Simulation summary

## K2CaZrS4 [P2/m]
r2SCAN+D3(BJ)-ATM results
energy of formation: -2.00 eV/atom

## monoclinic ordered Ba<sub>0.5</sub>Sr<sub>0.25</sub>Ca<sub>0.25</sub>S [P2/m], +1.5% uniaxial strain along [100]
HSE06 results
lowest optical phonon at the zone centre (negative if imaginary): 68.60 cm⁻¹

## tetragonal Li<sub>3</sub>PSe<sub>4</sub> (lithium tetraselenophosphate) [I-42m]
PBEsol results
volume: 22.7 Å³/atom

## rhombohedral SrCaAsCl [R3m]
PET-OMat-S (machine-learned potential) results
bulk modulus: 29 GPa

## SrRu2GeAs [I4mm], +1% biaxial strain in the (001) plane
PET-OMat-S (machine-learned potential) results
energy relative to the unstrained cell: 2.753 meV/atom
mean in-plane stress, positive in tension: 2.216 GPa

## monoclinic H<sub>2</sub>HgF<sub>4</sub> [C2/m], at 6 GPa
r2SCAN+D3(BJ) results
lowest optical phonon at the zone centre (negative if imaginary): 114.4 cm⁻¹

## K2PbHfTe4 [P2/m], pressurized to 1.5 GPa
PBEsol results
lowest optical phonon at the zone centre (negative if imaginary): 34.33 cm⁻¹

## RbInO2 [R-3m]
PBEsol+D3 results
energy of formation: -1.86 eV/atom

## monoclinic Al<sub>2</sub>S<sub>3</sub> (aluminum sulfide) [C2/m], -3% biaxial strain in the (001) plane, other dimensions held
r2SCAN-L results
calculated band gap: 2.51 eV
observed: unstrained Al2S3 (α, P61): band gap 4.1 eV (300 K)

## BaTiAs2 [P63/mmc], +3.6% biaxial strain in the (0001) plane
PBEsol results
volume: 24.5 Å³/atom

## tetragonal LaCo<sub>2</sub>Si<sub>2</sub> [I4/mmm], on the lattice of LaOs2Si2
PBEsol+DMFT results
calculated band gap: 0.00 eV

## trigonal ordered Mg<sub>0.5</sub>Cd<sub>0.5</sub>S<sub>0.5</sub>Te<sub>0.5</sub> [P3m1], +1% uniaxial strain along [0001]
HSEsol results
calculated smallest direct gap: 1.431 eV
energy relative to the unstrained cell: 0.475 meV/atom
uniaxial stress, positive in tension: 0.616 GPa